O interstitial in amorphous InGaZnO4, at a site where it rests at charge 0 as a peroxide ion, with O bonded to In at 2.12 Å, In at 2.16 Å, and O bonded to In at 2.11 Å
functional: HSE06 hybrid DFT
remark: a learned potential made the glass; not checked against measurements, and a related check on crystals missed; a single hole may be bound too weakly; one site in one model
trap depth E_c − E_t (0/1−): 0.94 eV
trap depth E_c − E_t (1−/2−): 1.20 eV
trap level E_t − E_v (0/1−): 1.63 eV
trap level E_t − E_v (1−/2−): 1.36 eV

N-for-O substitution in amorphous In-Zn oxide with 1 In to every 2 Zn, original O-site coordination: 1 Zn + 3 In at 1.96, 2.22, 2.23 and 2.26 Å, respectively
functional: HSE06 (relaxed in HSE06)
remark: a learned potential made the glass; not checked against measurements, and a related check on crystals missed; the RPA puts such levels lower in energy; one site in one model
trap depth E_c − E_t (1+/1−): 0.88 eV